[PBE0-D3(BJ) on r²SCAN+rVV10 geometries] amorphous-phase GeSe, one N2 molecule, min.-energy site, 1 cell, d(center–nearest atom) = 2.22 Å in pristine glass, min. contact d(N···Ge) = 2.95 Å (remark: not checked against measurements; a learned potential made the glass; bonds of the glass change): E_sol (vs. free gas, < 0 if bound) = 0.18 eV